First-principles data

Task: estimate the DFT-r2SCAN result for Ho2Al (102) (Pnma, #62).
Answer: work function 2.9 eV

Task: estimate the DFT-r2SCAN result for the (120) surface of CoO2 (Pnnm).
Answer: work function 6.6 eV

Task: estimate the DFT-PBEsol result for Nb4BAs3 (10-12) (P63/mmc, #194).
Answer: work function 3.8 eV

Task: estimate the DFT-r2SCAN result for LaThSc2Bi2Sb2 (01-18) (R-3m, #166).
Answer: work function 3.7 eV

Q: What does DFT-PBEsol give for Sr3LaO4 (110) (Pm-3m, #221)?
A: The work function is 2.3 eV.

Task: estimate the DFT-r2SCAN result for Mg4Pd3Cu (211) (Im-3m, #229).
Answer: work function 3.9 eV

Q: What does DFT-PBEsol give for Hf3O (2-1-11) (P-31m, #162)?
A: The work function is 3.8 eV.

Task: estimate the DFT-r2SCAN result for CaTiAu2Sn2 (101) (I-42d, #122).
Answer: work function 3.7 eV